With PBEsol, we obtain for monoclinic LiCaHGeO$_{4}$ (P2$_{1}$, no. 4) a Ge-site bond length averaged over the 4 nearest neighbours of 1.772 Å.